With r2SCAN+SOC, we obtain for Ti2WAl9 (Fmmm) (remark: doubtful: it includes the strain energy of another functional's geometry) a ΔH_mix relative to TiAl3 (I4/mmm) and WAl3 (I4/mmm) of -41.49 meV per atom.